{"formula": "zinc-blende GaAs", "sg": "F-43m", "case": "vacancy of Ga next to interstitial H, charge -1, spin 1/2, about Cs symmetry, nucleus: As with 3 Ga at 2.43 to 2.46 Å, with the most spin, mean of 2 alike", "xc": "PBEsol on HSE06 geometries", "remark": "probably depends on the cell's size", "eQV_zz/h at the ⁷⁵As nucleus [MHz]": 29.6, "∫(ρ↑ − ρ↓) dV over the atom's Voronoi cell [electrons]": 0.166}
{"formula": "a-SiO2 with OH:Si = 1:6 (Si36O75H6 cell)", "case": "one CO molecule, at the bottleneck of one simulation cell, in a ring of 7 Si and 7 O, centered 2.08 Å from the nearest atom of the unperturbed glass, shortest O–O contact 2.45 Å", "xc": "r2SCAN+rVV10", "remark": "not checked against measurements; the glass is a bond-switching model", "overall permeation barrier along the optimal minimum-energy path (MEP) through the glass, referenced to the isolated gas species [eV]": 0.98, "diffusion energy barrier ΔE_diff (top of the easiest pathway through the glass, with the lowest-energy site as zero) [eV]": 1.26, "ZPE correction to the permeation barrier [eV]": 0.06}
{"formula": "the gas-phase reaction SeMe(hmds) → SeMe + hmds", "case": "hmds: bis(trimethylsilyl)amido", "xc": "r2SCAN-D4//PBE0-D3(BJ)", "remark": "not checked against measurements", "bond dissociation energy at 298 K (as an enthalpy) [kJ/mol]": 237.4}
{"formula": "iPrCpH adsorbed on hydroxylated α-Al2O3(0001), with 15.3 bridging OH per nm²", "case": "molecular adsorption, coverage 0.73 nm⁻²", "xc": "ωB97M-V//r2SCAN+rVV10", "remark": "not checked against measurements", "adsorption energy (negative if bound) [eV]": -0.83}